First-principles data

r²SCAN+U predicts that CuMnPdO4 in Imma, no. 74 has a Cu 3d PDOS per atom integrated over occupied states of 9.7, a copper 3d band centre (filled states only, valence band top at zero) of -1.52 eV, a Mn 3d PDOS per atom integrated over occupied states of 4.9, a manganese 3d band centre (filled states only, valence band top at zero) of -4.21 eV, a Pd 4d PDOS per atom integrated over occupied states of 8.0 and a palladium 4d band centre (filled states only, valence band top at zero) of -4.46 eV.
r²SCAN predicts that MgNbB4 in Immm, no. 71 has a Nb 4d PDOS per atom integrated over occupied states of 4.1, an occupied Nb 4d band center relative to the Fermi level of -3.53 eV, a B 2p PDOS per atom integrated over occupied states of 2.7 and an occupied B 2p band center relative to the Fermi level of -4.63 eV.
r²SCAN gives TaMnGaC in P63mc, no. 186 a Ta 5d PDOS per atom integrated over occupied states of 4.0, an occupied Ta 5d band center relative to the Fermi level of -3.71 eV, a Mn 3d PDOS per atom integrated over occupied states of 5.5, an occupied Mn 3d band center relative to the Fermi level of -3.09 eV, a Ga 4s PDOS per atom integrated over occupied states of 1.2 and an occupied Ga 4s band center relative to the Fermi level of -6.75 eV.
r²SCAN predicts that BiRhS in P213, no. 198 has a Bi 6s PDOS per atom integrated over occupied states of 1.8, a bismuth 6s band centre (filled states only, valence band top at zero) of -10.81 eV, a Bi 6p PDOS per atom integrated over occupied states of 2.8, a bismuth 6p band centre (filled states only, valence band top at zero) of -3.16 eV, a Rh 4d PDOS per atom integrated over occupied states of 8.2 and a rhodium 4d band centre (filled states only, valence band top at zero) of -2.37 eV.
r²SCAN predicts that Ti3InB in Pm-3m, no. 221 has a B 2p PDOS per atom integrated over occupied states of 2.7 and an occupied B 2p band center relative to the Fermi level of -2.53 eV.
r²SCAN gives K4Mg2SnGe in Amm2, no. 38 a K 3p PDOS per atom integrated over occupied states of 6.0, a potassium 3p band centre (filled states only, valence band top at zero) of -15.21 eV, a Sn 5s PDOS per atom integrated over occupied states of 1.7, a tin 5s band centre (filled states only, valence band top at zero) of -6.53 eV, a Sn 5p PDOS per atom integrated over occupied states of 4.1 and a tin 5p band centre (filled states only, valence band top at zero) of -0.90 eV.
r²SCAN+rVV10 predicts that EuV2O2F8 in P-1, no. 2 has an O 2p PDOS per atom integrated over occupied states of 4.4, an occupied O 2p band center relative to the Fermi level of -4.34 eV, a F 2p PDOS per atom integrated over occupied states of 5.5 and an occupied F 2p band center relative to the Fermi level of -5.58 eV.
r²SCAN gives HfTiCu2Sn4 in P4mm a Sn 5s PDOS per atom integrated over occupied states of 1.4, an occupied Sn 5s band center relative to the Fermi level of -7.76 eV, a Sn 5p PDOS per atom integrated over occupied states of 2.9 and an occupied Sn 5p band center relative to the Fermi level of -3.41 eV.
r²SCAN gives TlInCr2O8 in P-3m1, no. 164 an In 5p PDOS per atom integrated over occupied states of 0.6, an indium 5p band centre (filled states only, valence band top at zero) of -3.90 eV, a Cr 3d PDOS per atom integrated over occupied states of 3.9, a chromium 3d band centre (filled states only, valence band top at zero) of -3.51 eV, an O 2p PDOS per atom integrated over occupied states of 4.7 and an oxygen 2p band centre (filled states only, valence band top at zero) of -1.96 eV.
r²SCAN+rVV10 gives Ac2Rh in R-3m an Ac 6d PDOS per atom integrated over occupied states of 2.1, an occupied Ac 6d band center relative to the Fermi level of -1.94 eV, an Ac 5f PDOS per atom integrated over occupied states of 0.3, an occupied Ac 5f band center relative to the Fermi level of -2.08 eV, a Rh 4d PDOS per atom integrated over occupied states of 8.3 and an occupied Rh 4d band center relative to the Fermi level of -2.69 eV.
r²SCAN predicts that Cu5Ag in Pmmm, no. 47 has a Cu 3d PDOS per atom integrated over occupied states of 9.8, an occupied Cu 3d band center relative to the Fermi level of -2.89 eV, an Ag 4d PDOS per atom integrated over occupied states of 9.8 and an occupied Ag 4d band center relative to the Fermi level of -5.26 eV.
r²SCAN predicts that MnFe3Ir12 in P4/mmm, no. 123 has a Mn 3d PDOS per atom integrated over occupied states of 5.6, an occupied Mn 3d band center relative to the Fermi level of -2.88 eV, a Fe 3d PDOS per atom integrated over occupied states of 6.5, an occupied Fe 3d band center relative to the Fermi level of -3.55 eV, an Ir 5d PDOS per atom integrated over occupied states of 7.9 and an occupied Ir 5d band center relative to the Fermi level of -3.50 eV.
r²SCAN predicts that LiBa2OsN4 in P21/m, no. 11 has a Ba 5p PDOS per atom integrated over occupied states of 5.9, an occupied Ba 5p band center relative to the Fermi level of -13.87 eV, an Os 5d PDOS per atom integrated over occupied states of 5.1, an occupied Os 5d band center relative to the Fermi level of -6.71 eV, a N 2p PDOS per atom integrated over occupied states of 4.2 and an occupied N 2p band center relative to the Fermi level of -4.35 eV.
r²SCAN+rVV10 predicts that Cs3In2Cl9 in R-3c, no. 167 has a Cs 5p PDOS per atom integrated over occupied states of 6.0, a cesium 5p band centre (filled states only, valence band top at zero) of -5.70 eV, an In 5s PDOS per atom integrated over occupied states of 0.8, an indium 5s band centre (filled states only, valence band top at zero) of -5.67 eV, an In 5p PDOS per atom integrated over occupied states of 1.4 and a Cl 3p PDOS per atom integrated over occupied states of 5.5.
r²SCAN gives La2TiIr4Ge3 in P-4m2 a La 5d PDOS per atom integrated over occupied states of 2.2, an occupied La 5d band center relative to the Fermi level of -2.80 eV, a La 4f PDOS per atom integrated over occupied states of 0.2, an occupied La 4f band center relative to the Fermi level of -2.11 eV, a Ti 3d PDOS per atom integrated over occupied states of 2.8 and an occupied Ti 3d band center relative to the Fermi level of -2.32 eV.
r²SCAN predicts that SrLaMgTaO6 in Pc, no. 7 has an O 2p PDOS per atom integrated over occupied states of 5.0 and an oxygen 2p band centre (filled states only, valence band top at zero) of -1.68 eV.
r²SCAN predicts that Zr3Ti2Sn3 in P63/mcm has a Sn 5p PDOS per atom integrated over occupied states of 3.1 and an occupied Sn 5p band center relative to the Fermi level of -2.88 eV.
r²SCAN predicts that Ho2Ni2In in Cmmm has an In 5p PDOS per atom integrated over occupied states of 2.3 and an occupied In 5p band center relative to the Fermi level of -2.15 eV.
r²SCAN+U predicts that Na2Cu(CO3)(SO4) in P21/m, no. 11 has a Cu 3d PDOS per atom integrated over occupied states of 9.3, a copper 3d band centre (filled states only, valence band top at zero) of -3.00 eV, a C 2p PDOS per atom integrated over occupied states of 1.4, a carbon 2p band centre (filled states only, valence band top at zero) of -6.00 eV, a S 3p PDOS per atom integrated over occupied states of 1.2 and a sulfur 3p band centre (filled states only, valence band top at zero) of -6.95 eV.
r²SCAN+rVV10 predicts that Cs4AtBr3 in Cmmm, no. 65 has a Cs 5p PDOS per atom integrated over occupied states of 6.0, a cesium 5p band centre (filled states only, valence band top at zero) of -6.99 eV, an At 6p PDOS per atom integrated over occupied states of 5.7, an astatine 6p band centre (filled states only, valence band top at zero) of -0.25 eV, a Br 4p PDOS per atom integrated over occupied states of 5.8 and a bromine 4p band centre (filled states only, valence band top at zero) of -0.95 eV.
r²SCAN predicts that Y4Ti3SnO14 in R-3m, no. 166 has an Y 4d PDOS per atom integrated over occupied states of 1.1, an yttrium 4d band centre (filled states only, valence band top at zero) of -2.78 eV, a Ti 3d PDOS per atom integrated over occupied states of 1.9, a titanium 3d band centre (filled states only, valence band top at zero) of -3.04 eV, a Sn 5s PDOS per atom integrated over occupied states of 0.6 and a tin 5s band centre (filled states only, valence band top at zero) of -6.14 eV.
r²SCAN+rVV10 predicts that Tl2HfBr2Cl4 in C2/m, no. 12 has a Tl 6s PDOS per atom integrated over occupied states of 2.0, a thallium 6s band centre (filled states only, valence band top at zero) of -2.95 eV, a Tl 6p PDOS per atom integrated over occupied states of 0.7, a Hf 5d PDOS per atom integrated over occupied states of 2.4, a Br 4p PDOS per atom integrated over occupied states of 5.3 and a bromine 4p band centre (filled states only, valence band top at zero) of -1.29 eV.
r²SCAN gives Pd8Sn2P in C2/m, no. 12 a Pd 4d PDOS per atom integrated over occupied states of 9.3, an occupied Pd 4d band center relative to the Fermi level of -3.06 eV, a Sn 5s PDOS per atom integrated over occupied states of 1.3, an occupied Sn 5s band center relative to the Fermi level of -8.19 eV, a Sn 5p PDOS per atom integrated over occupied states of 2.6 and an occupied Sn 5p band center relative to the Fermi level of -3.98 eV.
r²SCAN gives ErCuSb2 in P4/nmm a Sb 5p PDOS per atom integrated over occupied states of 3.6 and an occupied Sb 5p band center relative to the Fermi level of -3.34 eV.